At the r2SCAN meta-GGA level, CsKH2Br4 (I422, No. 97) shows a ρ of 3.209 g/cm^3, a mean distance to the closest neighbouring atom of 2.182 angstrom, a lattice parameter a of 7.596 angstrom, a lattice constant c of 8.853 angstrom, an average distance between K and its 8 nearest neighbours of 3.616 angstrom and an average distance between Cs and its 8 nearest neighbours of 3.616 angstrom.

According to BEEF-vdW, La2Au4Ga3Sb (P-4m2, No. 115) has a near-Fermi-level density of states (DOS, window half-width ≈ 0.4 eV) of 0.522 states/eV per atom.

According to r²SCAN+D3(BJ), a neutral vacant Ga site (site 1 of 2) in In2GaSe2S (P3m1, No. 156) (calculated in a cell of 36 atoms) has a computed largest Eg near the Fermi energy of 0.326 eV and a computed highest occupied to lowest unoccupied eigenvalue gap of 0.000 eV.

At the HSE06 hybrid DFT level, CrHfCN (P4/mmm, No. 123) shows a near-Fermi-level density of states (DOS, window half-width ≈ 0.4 eV) of 0.041 states/eV per atom and a largest local spin magnetic moment μ_spin of 2.621 μB.

According to EAM (force field), FeCu2Co2Pt4 (Cm, No. 8) has a volume of 13 Å^3/atom.

At the r²SCAN+rVV10 level, Pd incorporated on the Co sublattice (next to 1 Fe, 4 Sb and 3 Sc) in ScFeCo2Sb2 (Pmn21, No. 31) (sublattice concentration 1/8) (remark: doubtful: it includes the strain energy of another functional's geometry) shows an energy of substitution of -0.9 eV.

According to r2SCAN meta-GGA, the (11-20) facet of LiNbO2 (R3m, No. 160) (film thickness 5.8 Å) has an E_vac − E_CBM of 2.7 eV.

According to SOGGA, RaMgSbH (P3m1) has a direction-averaged hole mass mh (harmonic mean) of 0.510 mₑ.

According to r2SCAN meta-GGA, a neutral vacant Sn site in Yb2SnGe2 (P4/mbm, No. 127) (30 atoms per supercell, pure elements as reference) (remark: doubtful) has a formation energy E_f of 0.9 eV.

At the HSE06 hybrid DFT level, the (10-10) facet of BaHfS3 (R-3c, No. 167) (film thickness 8.1 Å) shows a valence band maximum below the vacuum level of 6.7 eV.

At the DFT-LDA level, HfTe2 (C2/m) shows a near-Fermi-level density of states (DOS, window half-width ≈ 0.4 eV) of 0.271 states/eV per atom.

At the vdW-DF3-opt1 level, Pd3Te4 (Fd-3m, No. 227) (remark: doubtful: it includes the strain energy of another functional's geometry) shows a formation energy from the elements of -0.2 eV/atom.

At the rev-vdW-DF2 level, In incorporated on the Si sublattice (site 2 of 7) in Ge7Si7C2 (P1, No. 1) (sublattice concentration 1/14) shows a computed highest occupied to lowest unoccupied eigenvalue gap of 0.000 eV.

According to HSE06 hybrid DFT, the (110) facet of CrCo4 (I4/m, No. 87) (film thickness 3.9 Å) has a near-Fermi-level density of states (DOS, window half-width ≈ 0.2 eV) of 0.176 states/eV per atom, a DOS spin polarization near EF of -24.47 % and a largest local spin magnetic moment μ_spin of 2.099 μB.

At the MS1 level, neutral Ni on the Ti site in BaTiNiAs2 (I-4m2, No. 119) (calculated in a cell of 25 atoms) (remark: doubtful: the moment doesn't fit the electron count, so bands are partly filled on this k-mesh) shows a net μ_spin per cell of 2.962 μB and a largest local spin magnetic moment μ_spin of 0.619 μB.

According to HSE06 hybrid DFT, the (100) facet of Sc4Ga2O (I4/mmm, No. 139) (film thickness 10.4 Å) (remark: doubtful: this k-mesh is coarse for a metal) has an electron work function of 3.2 eV.

At the DFT (PBEsol) level, a slab model of the (110) surface of AuAg8 (parent-cubic {100} orientation, thickness of about 12 Å, with replacement of the outermost silver by indium) shows an electron work function of 3.9 eV.

At the PBEsol+DMFT level, WVS4 (Pmma, No. 51) shows a computed electronic band gap of 0.0 eV.

According to SevenNet-l3i5 (machine-learned potential), CaZn2Bi2 (P-3m1, No. 164) has a single-crystal elastic constant C44 of 6.67 GPa, a polycrystalline Poisson's ratio ν (Hill average) of 0.410, a vL (polycrystal) of 2.461 km s⁻¹, a transverse wave speed cT in a polycrystalline solid of 0.960 km s⁻¹ and a Debye temperature from elastic wave velocities of 106.2 K.

According to r²SCAN+rVV10, Mn incorporated on the Cu sublattice in cubic Cu3N (sublattice concentration 1/24) (remark: doubtful: the moment doesn't fit the electron count, so bands are partly filled on this k-mesh) has a net μ_spin per cell of 4.653 μB and a largest local spin magnetic moment μ_spin of 3.586 μB.

At the SevenNet-l3i5 (machine-learned potential) level, La5P4As (Immm) shows a formation energy from the elements of -1.6 eV/atom.

At the DFT (PBEsol) level, the (010) surface of MnPt6Zn5 (Cmmm) (6.0 Å film) (remark: not the ground state) shows a γ_surf of 1.8 J/m².

According to DFT (PBEsol), Pd incorporated on the Cu sublattice in ScAuCuGa (F-43m, No. 216) (sublattice concentration 1/8) has an energy of substitution of -0.9 eV.

According to DFT (PBEsol), the (110) facet of Ti2CrAg (P4/mmm, No. 123) (film thickness 4.3 Å) has a γ_surf of 2.0 J/m².

At the rMS-RPBEl level, substitutional I in Te (Pm-3m, No. 221) (sublattice concentration 1/64) shows a near-Fermi-level density of states (DOS, window half-width ≈ 0.4 eV) of 0.588 states/eV per atom.

At the HISS level, Pd incorporated on the Rh sublattice (next to 6 Sc and 2 Zr) in Sc5ZrRh6 (C2/m, No. 12) (sublattice concentration 1/18) shows a near-Fermi-level density of states (DOS, window half-width ≈ 0.4 eV) of 0.365 states/eV per atom.

According to HISS, the (100) surface of Gd2Te3 (Pnma) (17.9 Å film) has a computed electronic band gap of 0.6 eV.

According to rev-vdW-DF2, 1T'-TaTe2 (C2/m, No. 12) has a near-Fermi-level density of states (DOS, window half-width ≈ 0.4 eV) of 0.410 states/eV per atom.

According to r²SCAN+D3(BJ), a freestanding sheet of ZrSnSSe3 (Pm, No. 6) (layer number N = 1) (remark: doubtful) has a valence band maximum below the vacuum level of 6.3 eV.

At the mBEEF level, ScZrSe3 (P-6c2, No. 188) shows a computed electronic band gap of 0.0 eV.

At the DFT (PBEsol) level, the (110) facet of NaReF6 (Fm-3m, No. 225) (film thickness 8.9 Å) shows a near-Fermi-level density of states (DOS, window half-width ≈ 0.2 eV) of 0.879 states/eV per atom, a DOS spin polarization near EF of 100 % and a largest local spin magnetic moment μ_spin of 1.202 μB.

At the PBEsol+DMFT level, a slab model of the (010) surface of TaPt2Si3 (roughly 9 angstroms thick, using the ordered phase's crystallographic axes, outermost tantalum atoms replaced by titanium) shows a largest lasting magnetic moment of any d shell in the paramagnetic regime of 0.252 μB, an instantaneous d-shell moment (maximum over sites) of 1.645 μB and an effective mass enhancement of 1.153.